Within PBE+SOC, ZrMoN2 (space group P-3m1) (at 5 GPa) is found to have a calculated band gap of 0.00 eV. TaY2PO8 (space group No. 8) (at the lattice parameters of La2TaPO8) was studied in PBE, where its calculated band gap equals 2.64 eV. ZnCd2SeTe2 (space group No. 44) (+4.5% [010]/[001] shear strain) was studied in HSE06@PBE, where its calculated band gap equals 1.47 eV. Within PBE, L10 TiGa (space group P4/mmm) (+2.4% biaxial strain in the (001) plane) is found to have a calculated band gap of 0.00 eV.